DFT results

ordered Mg0.5Cd2.5As2 (Ibca) by DFT-HSE06 → calculated band gap 0.40 eV
CrFe2O8Ti2 (Pc) by r2SCAN+U → calculated band gap 0.98 eV
IrO12Sc6 (R-3) by DFT-HSE06 → calculated band gap 2.11 eV
GaAl2GeO5N (Cm) by DFT-HSE06 → calculated band gap 3.83 eV
AsAu3S3 (P-3m1) by DFT-HSE06 → calculated band gap 1.86 eV
CaHfNi2Sb2 (I-42d) by DFT-HSE06 → calculated band gap 0.51 eV
CoIr2MgSb3TaV (Cm) by DFT-r2SCAN → calculated band gap 0.47 eV
ordered Ga0.25Al0.75As (Pmn21) by DFT-HSE06 → calculated band gap 2.03 eV; vs lab value: Ga0.25Al0.75As (alloy, F-43m): band gap = 2.0 eV (300 K, indirect, Schottky barrier photoresponse)
As2BiSb (P3m1) by DFT-HSE06 → calculated band gap 0.00 eV
MgSc(CN2)N (P21/m) by DFT-r2SCAN → calculated band gap 2.73 eV
Bi4Cd2Li3Mg2Na (P-42m) by DFT-HSE06 (remark: without spin-orbit coupling) → calculated band gap 0.25 eV
Ag2Bi4CO9 (Fmm2) by DFT-HSE06 → calculated band gap 2.16 eV
HgMoSe4W (P21/m) by r2SCAN+rVV10 → calculated band gap 0.72 eV
La3Ni2B2N3 (I4/mmm) by DFT-r2SCAN → calculated band gap 0.00 eV; vs lab value: band gap = 0 eV (a metal, no gap)
Na2AgBi (Cmcm) by DFT-HSE06 → calculated band gap 0.82 eV
Ga3AlN4 (Pmn21) by DFT-HSE06 → calculated band gap 3.82 eV; vs lab value: Al0.25Ga0.75N (alloy): optical gap = 4.2 eV (film, nanostructure, 10 K, approximate absorption edge, waveguide layer in GaN quantum dot heterostructure, photoluminescence excitation)
Cu3Na6O12SnTi2 (C2/m) by r2SCANh → calculated band gap 2.82 eV
AsBi2In2Na2Sb5 (Pm) by DFT-HSE06 → calculated band gap 0.30 eV
Cs3KO4Sn (P-1) by DFT-HSE06 → calculated band gap 3.75 eV
AcAl2N3 (Cmc21) by DFT-HSE06 → calculated band gap 3.34 eV
Ca2AlNbO6 (P21/c) by DFT-HSE06 → calculated band gap 5.18 eV
ordered Mg0.75Hg0.25Te (I-42m) by DFT-HSE06 → calculated band gap 2.28 eV
AuBa2Bi (Fm-3m) by DFT-HSE06 → calculated band gap 0.75 eV
Ir8LiNb (Cm) by DFT-HSE06 → calculated band gap 0.00 eV